{"formula": "Mo1 O9 Re1 W1", "sg": "P2/m", "xc": "GGA-PBE", "remark": "doubtful: the cell and its end members may not have kept one structure", "alloy formation enthalpy from the Cmmm parent compounds W₂MoO₉ and Re₂MoO₉ [meV atom⁻¹]": -9.845}